r2SCAN+U predicts that triclinic CoTi(PO4)2 (P-1, no. 2) has a hole mass (at 17° from the normal to the bc plane) of 47 m_e.